Q: What does r²SCAN give for orthorhombic ScIr₅ (space group Cmmm)?
A: The calculated electronic band gap Eg with SOC included is 0.00 eV.

Q: What does r²SCAN + SOC give for monoclinic CsLa(NH₂)₄ (space group Cc)?
A: The valence-band spin splitting is 0.00 meV and the conduction-band spin splitting Δc is 0.00 meV.

Task: estimate the r²SCAN result for orthorhombic La₃Ag₃Ga₈ (space group Immm).
Answer: cell volume per atom 20.5 Å³ per atom

Task: estimate the r²SCAN + SOC result for trigonal silver fulminate (AgCNO).
Answer: valence-band spin splitting 0.00 meV, valence-band spin-splitting coefficient α 0.00 eV Å, conduction-band spin splitting Δc 0.00 meV and SOC-induced spin-splitting parameter α (conduction band) 0.00 eV Å

Task: estimate the r²SCAN result for rhombohedral Li₄DyEr₃S₈ (space group R3̄m).
Answer: formation enthalpy -2.13 eV atom⁻¹

Q: What does r²SCAN+rVV10 give for monoclinic C₃H₈NO₅P (space group P2₁/c)?
A: The E_hull is 156 meV atom⁻¹, the cohesion energy is 4.46 eV atom⁻¹ and the calculated density is 1.79 g cm⁻³.

Q: What does r²SCAN give for monoclinic La₂Co₂P₂N (space group C2/m)?
A: The La 5d PDOS at EF (states/eV/La atom) is 0.43, the La 4f PDOS at EF (states/eV/La atom) is 0.14, the Co 3d PDOS at EF (states/eV/Co atom) is 1.19, the P 3p PDOS at EF (states/eV/P atom) is 0.38 and the N 2p PDOS at EF (states/eV/N atom) is 0.35.

Q: What does r²SCAN give for cubic Mg₆Ni₇Al₁₆ (space group Fm3̄m)?
A: The unscreened free-carrier plasma energy ħω_p is 3.25 eV, the lowest-energy plasmon is 16.17 eV, the localized surface plasmon resonance quality factor −ε1/ε2 at 633 nm is 0.21, the solar absorptance of an opaque sample is 36 %, the fraction of daylight transmitted by a 10-nm-thick film is 18 % and the mean imaginary dielectric constant ε₂ due to interband transitions at wavelengths of 800 to 2500 nm is 46.

Q: What does r²SCAN give for orthorhombic SrPd₅Sb₃ (space group Cmcm)?
A: The energy width ΔE of the hyperbolic window is 0.00 eV and the mean imaginary dielectric constant ε₂ due to interband transitions at wavelengths of 800 to 2500 nm is 39.

Task: estimate the r²SCAN result for tetragonal MgNi₂Ga₂ (space group P4/mbm).
Answer: abs. cross section per particle volume (small sphere in water, 400–700 nm) 17 μm²/μm³ and abs. cross section per particle volume (small sphere in water, 700–1350 nm) 5.3 μm²/μm³

Q: What does r²SCAN give for triclinic Cd₃O₂(SO₄) (space group P1̄)?
A: The formation enthalpy is -1.42 eV atom⁻¹.

Q: What does r²SCAN give for orthorhombic Pd₁₄GaTe (space group Amm2)?
A: The mean atoms-in-molecules (AIM) basin volume for Pd is 15.5 Å³, the mean atoms-in-molecules (AIM) basin volume for Ga is 11.8 Å³ and the mean atoms-in-molecules (AIM) basin volume for Te is 17.4 Å³.

Task: estimate the r²SCAN result for hexagonal ScZr₆In (space group P6̄m2).
Answer: average Bader charge of Sc 1.16 e, average Bader charge of Zr 0.02 e and average Bader charge of In -1.27 e

Q: What does r²SCAN+rVV10 give for monoclinic Y₄NBr₃Cl₂ (space group C2/m)?
A: The interband contribution to ε2 at 3 eV is 3.2 and the interband contribution to ε2 at 5 eV is 1.4.

Q: What does r²SCAN give for rhombohedral Nb₆Zn₇ (space group R3̄m)?
A: The energy width ΔE of the hyperbolic window is 0.00 eV and the mean imaginary dielectric constant ε₂ due to interband transitions at wavelengths of 800 to 2500 nm is 48.

Task: estimate the r²SCAN result for CrMnIr6 (space group P-6m2).
Answer: DOS(EF) 0.73 per eV per atom